Computed values

compound & symmetry & theory & tuned short-range Fock exchange fraction α [%] & second central moment of the Wannier function used in the tuning procedure [Å²] \\
\hline
cubic Sr₆HfO₈ & Fm3̄m, cubic & an optimally tuned hybrid (PBE-based) & 28.5 & 1.30 \\
monoclinic ZnMo₂O₇ & P2₁/c, monoclinic & an optimally tuned hybrid (PBE-based) & 22.5 & 1.03 \\